1. B2 AlPd, +1.12% shear strain between [110] and [001]: HSEsol electronic DOS in a window of about ±0.2 eV centered on the Fermi energy 0.255 states/eV per atom, average band velocity magnitude at E$_{F}$ 12.77 10⁵ m/s, total energy per atom referenced to zero strain 0.492 meV per atom, τ 0.921 GPa
2. Si$_{2}$CGe [P$\bar{4}$m2], at 2.5 GPa: DFT-r2SCAN electronic DOS in a window of about ±0.2 eV centered on the Fermi energy 0.133 states/eV per atom, Drude plasma energy ħω_p averaged over directions 2.255 eV, ab-plane unscreened plasma frequency 2.391 eV, free-carrier plasma energy in the c direction 1.954 eV, bulk resistivity × MFP, directional mean 53.60 10⁻¹⁶ Ω m², basal-plane resistivity scaling figure of merit (ρ$_{0λ}$) 46.37 10⁻¹⁶ Ω m²
3. Sc4PAsBi2 [P2/m], +5.4% shear strain between [010] and [001]: DFT-PBEsol electronic DOS in a window of about ±0.2 eV centered on the Fermi energy 0.394 states/eV per atom, total energy per atom referenced to zero strain 8.642 meV per atom, τ 2.292 GPa
4. RuCuAl [P4/nmm], on the lattice of FeCuAl: LDA (VWN) electronic DOS in a window of about ±0.2 eV centered on the Fermi energy 0.765 states/eV per atom
5. CrB-type tantalum monoboride, +1.5% uniaxial strain along [001], other dimensions held: rSCAN electronic DOS in a window of about ±0.2 eV centered on the Fermi energy 0.200 states/eV per atom, average band velocity magnitude at E$_{F}$ 6.609 10⁵ m/s
6. MoVS3Se [P3m1]: r²SCAN+D3(BJ) electronic DOS in a window of about ±0.2 eV centered on the Fermi energy 0.207 states/eV per atom, spin polarization near the Fermi level -66.88 %, largest local magnetic moment (spin contribution) 0.947 μB
7. TiNbGe [I4/mmm], on the lattice of HfTiGe: DFT (LDA) electronic DOS in a window of about ±0.2 eV centered on the Fermi energy 0.749 states/eV per atom
8. Al$_{4}$ZrY [F$\bar{4}$3m]: DFT-r2SCAN electronic DOS in a window of about ±0.2 eV centered on the Fermi energy 0.333 states/eV per atom, G$_{H}$ 86.19 GPa, Young's modulus (Voigt–Reuss–Hill average) 201.8 GPa, elastic constant C$_{11}$ 229.3 GPa, elastic constant C$_{12}$ 38.59 GPa, elastic constant C$_{44}$ 80.58 GPa
9. PbSc2RuO6 [R3]: DFT-PBEsol electronic DOS in a window of about ±0.2 eV centered on the Fermi energy 0.477 states/eV per atom, spin polarization near the Fermi level -98.10 %, G$_{H}$ 51.71 GPa, Young's modulus (Voigt–Reuss–Hill average) 139.5 GPa, elastic constant C$_{11}$ 242.3 GPa, elastic constant C$_{12}$ 136.4 GPa
10. ScZrPSe [R3m]: DFT (LDA) electronic DOS in a window of about ±0.2 eV centered on the Fermi energy 0.290 states/eV per atom, average band velocity magnitude at E$_{F}$ 3.341 10⁵ m/s
11. Zr$_{2}$Nb$_{3}$Sc [P$\bar{6}$2m], on the lattice of ScHf3Zr2: MS-B86bl electronic DOS in a window of about ±0.2 eV centered on the Fermi energy 1.311 states/eV per atom
12. ZnZr$_{4}$SiC$_{2}$ [P$\bar{6}$m2]: DFT-HSE06 electronic DOS in a window of about ±0.2 eV centered on the Fermi energy 0.383 states/eV per atom
13. AlZn$_{3}$ [Pm$\bar{3}$m]: MS0 electronic DOS in a window of about ±0.2 eV centered on the Fermi energy 0.283 states/eV per atom, average band velocity magnitude at E$_{F}$ 13.97 10⁵ m/s
14. AlPdTi [P6$_{3}$/mmc], +1% biaxial strain in the (0001) plane: OFR2 electronic DOS in a window of about ±0.2 eV centered on the Fermi energy 0.710 states/eV per atom, total energy per atom referenced to zero strain 2.221 meV per atom, average in-plane stress (tensile positive) 2.705 GPa
15. ScGeSbTe$_{4}$ [R3m], +3% biaxial strain in the (0001) plane: DFT (LDA) electronic DOS in a window of about ±0.2 eV centered on the Fermi energy 0.111 states/eV per atom, total energy per atom referenced to zero strain 12.03 meV per atom, average in-plane stress (tensile positive) 2.203 GPa
16. Ge$_{4}$PbC$_{3}$ [P3m1]: DFT (LDA) electronic DOS in a window of about ±0.2 eV centered on the Fermi energy 0.226 states/eV per atom, G$_{H}$ 63.31 GPa, Young's modulus (Voigt–Reuss–Hill average) 159.9 GPa, elastic constant C$_{11}$ 192.8 GPa, elastic constant C$_{12}$ 90.69 GPa, elastic constant C$_{13}$ 39.46 GPa